When the gas-phase dissociation of the loosely bound NH2OH⁻ complex into H2NO⁻ and H (parent molecule: hydroxylamine) is calculated with ωB97M-V//ωB97X-D3(BJ) (remark: not checked against measurements; the ion is at best metastable), the dissociation energy at 0 K is 2.91 eV. We ran ωB97M-V//ωB97X-D3(BJ) on the gas-phase dissociation InH2Et⁺ → InH2 + C2H5⁺ (remark: not checked against measurements) and found that its dissociation energy at 0 K is 2.31 eV. When the gas-phase dissociation Te(SiMe3)Cl⁻ → TeCl⁻ + SiMe3 is calculated with ωB97M-V//ωB97X-D3(BJ) (remark: not checked against measurements), the dissociation energy at 0 K is 2.34 eV. We ran ωB97M-V//ωB97X-D3(BJ) on the gas-phase dissociation TaH2F2⁺ → TaHF2 + H⁺ (remark: not checked against measurements; a ground state's spin is unsure) and found that its dissociation energy at 0 K is 8.46 eV.